- Zn2BeTe3, (100)-oriented slab, ~8 Å thick ({110} of the parent cubic lattice), outermost Te replaced by Se: PBEsol+D3 calculated min. direct gap 1.784 eV
- SnZrHf2S8 (space group C2/m, No. 12), freestanding sheet, 1 layer thick: r²SCAN+D3(BJ) calculated min. direct gap 1.645 eV
- MgZn2N2 (space group P-3m1), (11-20) surface, 8.3 Å film: hybrid DFT (HSE06) calculated min. direct gap 1.092 eV
- SnPb4SeTe4 (space group I4mm, No. 107), (110) face, film 9.5 angstroms in thickness: DFT (r2SCAN) calculated min. direct gap 0.846 eV
- MgBa2As2 (space group Cmc21, No. 36), (100) face, film 9.1 angstroms in thickness: hybrid DFT (HSE06) calculated min. direct gap 1.028 eV
- Sn2GeSi2 (space group C2/m), (110) surface, 8.2 Å film, hydrogen-capped: HSEsol calculated min. direct gap 2.028 eV
- AcOH (space group F-43m), (110) surface, 10.3 Å film: DFT-PBEsol calculated min. direct gap 3.175 eV
- NiPdLa2Sb2 (space group P-6m2, No. 187), (11-20) face, film 4.5 angstroms in thickness: hybrid DFT (HSE06) calculated min. direct gap 0.938 eV
- ZnSb2 (space group P21/c): hybrid DFT (HSE06) calculated min. direct gap 0.879 eV
- MgF2 (space group Pbcn), (010) surface, 5.6 Å film: DFT-PBEsol calculated min. direct gap 6.423 eV [experiment: bulk MgF2 (P42/mnm): band gap 12.0 eV]
- AgBi2O3F (space group P21/m), (010) surface, 5.3 Å film: HSEsol+SOC calculated min. direct gap 2.989 eV
- monoclinic ZnAs2, (001) face, film 3.9 angstroms in thickness: hybrid DFT (HSE06) calculated min. direct gap 1.131 eV [experiment: bulk ZnAs2 (P21/c): band gap 0.9 eV (298 K)]
- Cu2SiSeTe2 (space group Cmc21, No. 36): HSEsol calculated min. direct gap 1.198 eV
- HfAg2BaSe4 (space group I222, No. 23), (001) face, film 4.2 angstroms in thickness: rMS-RPBEl calculated min. direct gap 2.561 eV
- GaRbCs2F6 (space group Fm-3m, No. 225), (110) face, film 12.9 angstroms in thickness: hybrid DFT (HSE06) calculated min. direct gap 6.989 eV
- trigonal InNa3Cl6: DFT (LDA) calculated min. direct gap 3.718 eV
- InBa2O3Cl (space group P4/nmm, No. 129), (100) face, film 10.5 angstroms in thickness: hybrid DFT (HSE06) calculated min. direct gap 3.266 eV
- PtS2 (space group P63mc, No. 186), freestanding sheet, 1 layer thick: rev-vdW-DF2 calculated min. direct gap 1.889 eV
- CdPb5Se6 (space group C2/m, No. 12): hybrid DFT (HSE06) calculated min. direct gap 1.253 eV
- Sc2Te3 (space group P21/m), (010) surface, 4.1 Å film: hybrid DFT (HSE06) calculated min. direct gap 2.150 eV
- Cd2MgS3, (10-10)-oriented slab, approx. thickness: 10 Å, orientation: {211} (parent cubic basis): hybrid DFT (HSE06) calculated min. direct gap 1.468 eV
- AgRbH2Br4 (space group I222, No. 23), (010) face, film 4.0 angstroms in thickness: hybrid DFT (HSE06) calculated min. direct gap 4.814 eV
- ZnBeSe2 (space group Pmn21, No. 31): r²SCAN+rVV10 calculated min. direct gap 2.832 eV
- MgB2F8 (space group C2/m, No. 12): HSE06+D3 (remark: doubtful) calculated min. direct gap 10.81 eV